[HSE12s] AgSbAsF12 (P1): calculated band gap E_g = 0.00 eV
[r2SCAN+D3(BJ)] FeS (P4/nmm), -1% uniaxial strain along [100]: c-axis length = 4.989 Å, crystal density = 4.651 g/cm3, ⟨d_NN⟩ = 2.139 Å, shortest Fe–neighbor distance in the first coordination shell = 2.139 Å, longest Fe bond length in the first coordination shell = 2.147 Å, mean transverse strain ε_trans = 0.425 % [expt.: unstrained FeS (mackinawite, P4/nmm): c = 5.038 Å, density = 4.3 g/cm³ (natural mineral, minor Ni, calculated from X-ray cell)]
[PET-OMAD-S (machine-learned potential)] Mg2Hg4SeS5 (Cm): E_f = -0.58 eV atom⁻¹
[LDA] Al4PAs2Sb (I-42m): calculated min. direct gap = 1.091 eV
[r²SCAN] Sc3AlO (Pm-3m), on the lattice of Sc3GaO: electronic DOS in a window of about ±0.2 eV centered on the Fermi energy = 0.624 states/eV per atom, Drude plasma energy ħω_p averaged over directions = 3.784 eV, direction-averaged ρλ = 13.23 10⁻¹⁶ Ω m²
[LDA (VWN)] MnIr2 (Cmmm), +3.6% uniaxial strain along [010], other dimensions held: electronic DOS in a window of about ±0.2 eV centered on the Fermi energy = 1.026 states/eV per atom, spin polarization P close to the Fermi level = 46.90 %, largest local spin magnetic moment μ_spin = 2.727 μ_B
[r²SCAN] In4Ga3N7 (R3m): hole eff. mass (directional harmonic avg.) = 0.166 m₀
[r²SCAN] Si2CGe (Fmm2), -2.4% uniaxial strain along [001]: calculated band gap E_g = 0.00 eV